First-principles data

Task: estimate the LAK result for Al-for-Ta substitution in the TaN(001)/a-SiO$_2$/TaN(001) stack (excess O: 4.0 nm⁻²) (mixed N/O site (5 N, 1 O), 2.1 Å from the electrode's outermost plane at interface 1, 8.0×10¹³ cm⁻²) (remark: one site in one model; the defect moves or rebonds away from this site; includes another atom's leaving its site).
Answer: Bader charge of the Al atom 2.58 e

Q: What does r2SCAN+rVV10 give for a neutral Al atom on In's site in clean (2×2)-reconstructed InP(111)A surface (periodic surface cell, 1.80 nm²)?
A: The Bader charge of the Al atom (in the top atomic layer) is 2.04 e, the Bader charge of the Al atom (in the third atomic layer) is 2.18 e and the Bader charge of the Al atom (in the fifth atomic layer) is 2.19 e.